When tetragonal BTO in P4mm, no. 99 (ε<sub>biax</sub> = +1.5% in the (100) plane, all other strains zero) is calculated with PET-MAD-S 1.6 (machine-learned potential), the ΔE vs. the undeformed cell is 4.898 meV per atom and the average in-plane stress (tensile positive) is 3.831 GPa.
We ran PET-OMat-S (machine-learned potential) on monoclinic InSc<sub>2</sub>N<sub>3</sub> in C2/m, no. 12 (strained +5.4% in shear between [010] and [001]) and found that its ΔE vs. the undeformed cell is 12.55 meV per atom and its tangential stress is 6.115 GPa.
We ran Stillinger-Weber (force field) on wurtzite zinc sulphide (under uniaxial strain of -3% in the [1-100] direction) and found that its ΔE vs. the undeformed cell is 4.138 meV per atom and its stress along the uniaxial loading direction (positive for tension) is -2.294 GPa.
When monoclinic Ni<sub>4</sub>SiGe<sub>3</sub> in Pm, no. 6 (ε<sub>biax</sub> = -2.4% in the (100) plane, all other strains zero) is calculated with PET-OMAD-S (machine-learned potential), the ΔE vs. the undeformed cell is 15.56 meV per atom and the average in-plane stress (tensile positive) is -8.663 GPa.
We ran CHGNet 0.3.0 (machine-learned potential) on an atomically thin sheet of SnTaSe<sub>4</sub> (+3% uniaxial strain along the shortest lattice vector, other dimensions fixed) and found that its ΔE vs. the undeformed cell is 2.138 meV per atom and its in-plane uniaxial stress (+ tensile, − compressive) is 0.545 N/m.
When orthorhombic Ga<sub>2</sub>Tl<sub>2</sub>SeTe<sub>3</sub> in Fmm2, no. 42 (ε<sub>biax</sub> = +2% in the (100) plane, all other strains zero) is calculated with PBEsol, the ΔE vs. the undeformed cell is 3.876 meV per atom and the average in-plane stress (tensile positive) is 1.119 GPa.
We ran PBE on monoclinic NbTaAsP in Cm, no. 8 (under uniaxial strain of -1.2% in the [010] direction) and found that its ΔE vs. the undeformed cell is 1.487 meV per atom and its stress along the uniaxial loading direction (positive for tension) is -2.496 GPa.
We ran PBEsol on Ba2STe in R-3m (+1.5% biaxial strain in the (0001) plane) and found that its ΔE vs. the undeformed cell is 2.726 meV per atom and its average in-plane stress (tensile positive) is 0.826 GPa.
When hexagonal scandium monotelluride in P6<sub>3</sub>/mmc, no. 194 (under uniaxial strain of +1.5% in the [11-20] direction) is calculated with PET-OMAD-S (machine-learned potential), the ΔE vs. the undeformed cell is 0.871 meV per atom and the stress along the uniaxial loading direction (positive for tension) is 0.767 GPa.
We ran PBE on monoclinic SnGe<sub>6</sub>Pb in Pm, no. 6 ((100)-plane biaxial strain: +1%) and found that its ΔE vs. the undeformed cell is 1.629 meV per atom and its average in-plane stress (tensile positive) is 1.021 GPa.
When an atomically thin sheet of TaHf<sub>3</sub>S<sub>6</sub>Se<sub>2</sub> (strained +6% along both in-plane axes) is calculated with MACE-MPA-0 (machine-learned potential), the ΔE vs. the undeformed cell is 64.68 meV per atom and the average in-plane stress σ<sub>2D</sub> (+ tensile, − compressive) is 3.954 N/m.
We ran LDA on monoclinic SnPbCs<sub>4</sub>Se<sub>6</sub> in Cm, no. 8 ((001)-plane biaxial strain: +3%) and found that its ΔE vs. the undeformed cell is 5.437 meV per atom and its average in-plane stress (tensile positive) is 0.734 GPa.
When monoclinic LuYLa<sub>2</sub>O<sub>6</sub> in Pm, no. 6 (under uniaxial strain of -2.4% in the [010] direction) is calculated with SevenNet-0 (machine-learned potential), the ΔE vs. the undeformed cell is 1.712 meV per atom and the stress along the uniaxial loading direction (positive for tension) is -1.176 GPa.
When monoclinic CdBe<sub>3</sub>O<sub>4</sub> in Pm, no. 6 ((001)-plane biaxial strain: +3%) is calculated with CHGNet 0.3.0 (machine-learned potential), the ΔE vs. the undeformed cell is 11.84 meV per atom and the average in-plane stress (tensile positive) is 6.073 GPa.
When NaAg3Li4S4 in P-43m (+2% biaxial strain in the (001) plane, other dimensions held) is calculated with PBE, the ΔE vs. the undeformed cell is 4.353 meV per atom and the average in-plane stress (tensile positive) is 1.969 GPa.
We ran AM05 on cubic cesium chloride in Pm-3m, no. 221 ((110)-plane biaxial strain: -4.5%) and found that its ΔE vs. the undeformed cell is 17.43 meV per atom and its average in-plane stress (tensile positive) is -2.027 GPa.